First-principles data

r²SCAN ΔSCF on r²SCAN+rVV10 geometries predicts that a Hf atom (in ClHf; bonded to Cl, and to 4 O of the surface) of the adsorbed product of the step O-H* + (O)2HfCl2* → (O)3HfCl* + HCl (earlier: HfCl4 binds at O-H and loses Cl as HCl, then the grafted group loses Cl as HCl to another O-H) on hydroxylated monoclinic HfO2(001), with 7.6 bridging OH per nm² (coverage 0.95 per nm²) (remark: not checked against measurements; the product may have lower forms; less sure for a transition metal in a compound) has a Hf 4f7/2 binding energy shift relative to Hf bonded to 4 Cl in gas-phase HfCl4 of -3.22 eV, an initial-state Hf 4f7/2 chemical shift referenced to Hf bonded to 4 Cl atoms in the free HfCl4 molecule of -2.18 eV and a Hf 4f7/2 core-level shift minus its initial-state part, relative to Hf bonded to 4 Cl in gas-phase HfCl4 of -1.04 eV.